Computed values

r²SCAN gives a (10-10) film of Zr$_3$RhCo$_2$Ga$_3$ (thickness ≈ 12 Å, indices referred to the ordered cell, Mn substituted for the outermost Co) a spin polarisation in the vicinity of the Fermi level of 8.83 %.
r²SCAN gives Pt$_4$Ag$_5$ (110) (I4/mmm) (12.0-Å-thick slab) an electronic density of states near the Fermi level (within about 0.2 eV) of 0.586 states/eV per atom.